Simulation summary

Compound	Symmetry	System	Functional	Remark	Result
CuPt-ordered Ga2PAs (11-20) surface	-	6.0 Å film	LDA	-	electron affinity 4.98 eV
HfTi2Si3C6	Cm	(010) surface, 14.5 Å film	PBE	-	electron affinity 3.67 eV
rutile MgF2	P42/mnm	V(F) (q = 0) center, under -2.4% of biaxial strain in the (001) plane, 24-atom cell, Mg-rich	PBE+D3	doubtful: it includes the strain energy of another functional's geometry	formation enthalpy 1.89 eV
intermetallic Mn2CoAu (110) surface	P4/mmm	8.4 Å film	PBEsol	not the ground state; doubtful: differences from other cells or methods may come from unequal k-meshes, smearings or other settings	largest local magnetic moment (spin contribution) 3.533 Bohr magnetons